Calculations on anti-post-perovskite V3PN with DFT-r2SCAN yield an unscreened Drude ħω_p of 3.63 eV, a minimum unscreened plasma energy over polarizations of 2.92 eV, a lowest plasmon energy ħω_pl of 22.31 eV, a localized surface plasmon resonance quality factor −ε_1/ε_2 at 633 nm of 0.31, a solar absorptance at zero transmittance of 36 % and a T_lum (film thickness 10 nm) of 21 %. Calculations on Pt3Pd in Cmmm with DFT-r2SCAN yield a m(Pd) of 0.21 μ_B.